| formula | symmetry | system | theory | remark | result |
|---|---|---|---|---|---|
| hydroxylated hexagonal La$_{2}$O$_{3}$(0001) (10.0 OH nm⁻²) | - | reaction OH* + HCOOH → O2CH* + H2O (surface group's replacement), surface cell area 1.20 nm² | HSE06-D3(BJ)//r²SCAN+rVV10 | not checked against measurements | reaction energy (from the separated reactants to the separated products, at the best site found) -1.01 eV |
| hydroxylated rutile SnO2(110), with 4.7 terminal OH and 4.7 bridging OH per nm² | - | Sn atom (in C2H8NOSn; bonded to O and N, and to 3 O of the surface) of the adsorbed product of the step (O)2Sn(NMe2)2* + H2O → (O)2Sn(NMe2)(OH)* + HNMe2 (earlier: Sn(NMe2)4 binds at O-H and loses NMe2 as HNMe2, then the grafted group loses NMe2 as HNMe2 to another O-H), coverage 0.78 per nm² | r²SCAN ΔSCF on r²SCAN+rVV10 geometries | its lab check passed, but had no case like this; one NMe2 had taken a further hydrogen beforehand, which the equation doesn't show; its calibration, in a metal, may not carry over; the product may have lower forms | core-level Sn 3d5/2 binding energy (from the vacuum level of the adsorbate-free surface, calibrated to one measured line) 492.52 eV |
| product complex of the gas-phase ligand exchange GeH4 + Al(N(CH3)2)3 → GeH3N(CH3)2 + AlH(N(CH3)2)2 | - | spin singlet | r²SCAN-D4//ωB97X-D3(BJ) | not checked against measurements | enthalpy at 298 K relative to the separated reactants -22.6 kJ/mol |
| wurtzite aluminum nitride | P6$_{3}$mc | vacancy-Ge pair (V$_{N}$–Ge$_{Al}$), overall spin moment 1 μB when the defect charge is -1, 0 μB when it is -2, metastable arrangement when it is -1 | HISS | one charge is never the lowest (negative U); such values missed their lab check | vertical emission energy if radiative (electron capture at charge -1) 0.87 eV; vertical photoionization energy (electron release from charge -2) 3.02 eV; vertical emission energy if radiative (hole capture at charge -2) 3.59 eV; vertical photoionization energy (hole release from charge -1) 5.74 eV |
| adsorbate-free Cu(110) | - | band of the symmetric C-H stretch of CH3 bonded to N (2 modes per cell) at the reacting site after the step SiMe3(NMe2) → SiMe3* + NMe2*, 1.1 nm² supercell | r²SCAN+rVV10 | such values missed their lab check in r2SCAN+rVV10; the product may have lower forms | harmonic wavenumber (intensity-weighted mean) 2932 cm-1; anharmonic wavenumber (Morse estimate) 2786 cm-1; harmonic wavenumber with D in place of H 2101 cm-1 |
| rock-salt magnesia | - | H-Ga pair (H$_{i}$–Ga$_{Mg}$), charge +1, spin 1/2, about C4v symmetry, nucleus: Mg with 6 O at 2.04 to 2.20 Å and 1 H at 2.28 Å, 2.28 Å from the atom with the most spin, mean of 4 alike | PBEsol on HSE06 geometries | this charge is never the stable one | quadrupole coupling eQVzz/h of ²⁵Mg -3.90 MHz; net spin on the atom (in its Voronoi cell) 0.000 electrons |
| tetragonal tantalum trialuminide (TaAl$_{3}$) | I4/mmm | mode I cleavage on (101), D0₂₂, cleaved between planes 0.87 Å apart, Al-terminated on both sides | DFT (r2SCAN) | - | density of broken bonds 56.0 per nm²; longitudinal elastic stiffness along the plane's normal 279 GPa |
| m-zirconium dioxide | - | Ga-Cl pair (Ga$_{Zr}$–Cl$_{O}$), charge +1, spin 1/2, on the O site with 3 Zr at a mean 2.09 Å, about C1 symmetry, nucleus: Ga with 4 O at 1.89 to 2.07 Å and 1 Cl at 2.34 Å, part of the defect, 2.57 Å from the atom with the most spin | r²SCAN on HSE06 geometries | this charge is never the stable one | quadrupole coupling eQVzz/h of ⁶⁹Ga -15.2 MHz; net spin on the atom (in its Voronoi cell) -0.001 electrons |
| CH$_{3}$CH$_{2}$I* → C$_{2}$H$_{5}$* + I* step on the (0001) facet of Ru precovered with 2.9 TMM per nm² | - | 1.02 nm² cell, tmm: trimethylenemethane | rev-vdW-DF2 | this method missed its lab check on clean surfaces' barriers | activation barrier from the adsorbed reactant 0.87 eV; reverse activation barrier from the separately adsorbed products 2.27 eV; energy of the transition state relative to the gas-phase reactant 0.51 eV |
| a-InZnO (In:Zn = 1:5) | - | Zn atom (with a share of the trapped electrons; neighbours O at 1.91, 1.96 and 2.37 Å; nearest metal Zn at 2.43 Å; 1.7 Å from the defect) at an O vacancy (charge 0; the missing O was bonded to 4 Zn; nearest metals Zn at 1.6 Å, Zn at 1.7 Å, Zn at 1.8 Å, Zn at 2.5 Å and In at 3.0 Å) | DFT (r2SCAN) | not checked against measurements; a learned potential made the glass; it may ionize in a larger cell; with the core hole its sign may differ | initial-state Zn 1s binding-energy shift (relative to its element's mean in the defect-free film) 0.90 eV; initial-state Zn 1s binding-energy shift (relative to the same atom without the defect) 0.86 eV |
| Au_Si with additional H near the interface of HfO$_{2}$/SiO$_{2}$ on strained Si$_{0.75}$Ge$_{0.25}$(001) (strained to Si) | - | 3.0 Å below interface 1 on the Si$_{0.75}$Ge$_{0.25}$ side, top SiO$_{2}$/Si$_{0.75}$Ge$_{0.25}$(001) interface | TASK | one site in one model; not checked against measurements | transition level above valence band of Si0.75Ge0.25 (0/-1) 0.42 eV |
| amorphous MgSiO3 | - | reaction Si-O + HCl → Si-Cl + H-O of one molecule with one Si-O bond, at one 1.63 Å bond picked for a low transition state, with the attacked Si bonded to 4 O, and the leaving O to 1 Si and 2 Mg at angles of 113° and 127° to the bond | r²SCAN+rVV10 | this method missed its lab check on reaction energies; a learned potential made the glass; other bonds change too; the search is unsure in glasses with a metal; the molecule falls apart with no barrier; the attacked bond doesn't fully break | free energy of reaction (each gas at 1 bar, 25 °C) 0.84 eV; free energy of reaction (each gas at 1 bar, 400 °C) 1.43 eV; free energy of reaction (each gas at 1 bar, 900 °C) 2.20 eV |